Calculated properties

DFT-r2SCAN gives a neutral vacant Cd site in Pb<sub>2</sub>CdTe<sub>3</sub> (P-3m1) (pure-element reservoirs, 24-atom supercell) a defect formation energy of 1.89 eV.
SevenNet-0 (machine-learned potential) gives a neutral vacant O site (site 3 of 4) in ScCu<sub>4</sub>Ga<sub>3</sub>O<sub>8</sub> (P2/m) (pure-element reservoirs, 32-atom supercell) a defect formation energy of 5.05 eV.
DFT-HSE06 gives a neutral H interstitial defect in Mo<sub>5</sub>RuPtAl (Pmm2) (pure-element reservoirs, 32-atom supercell) (remark: doubtful: it includes the strain energy of another functional's geometry) a defect formation energy of 0.48 eV.
DFT-PBEsol gives a neutral vacant Pt site (site 4 of 4) in Nb<sub>2</sub>Pt<sub>9</sub>Au (P4/mmm) (cell size N<sub>atoms</sub> = 24) a density of states within about 0.4 eV of the Fermi level of 0.526 states/eV per atom.